DFT results

LAK on r2SCAN geometries gives an In atom (bonded to 5 O; 3.35 Å from the defect) at interstitial H (charge -1; as H on metal; nearest metals Zn at 1.6 Å, Zn at 1.7 Å, In at 3.3 Å, Zn at 3.4 Å and Zn at 3.4 Å) in underdense amorphous InGaZnO₄ of density 5.24 g/cm³ (remark: such values missed their lab check, which had only other elements; a learned potential made the glass; usually not the lowest form at this charge; the sign means little, as η is near 1) a C_Q (e²qQ/h) of ¹¹⁵In of 218 MHz.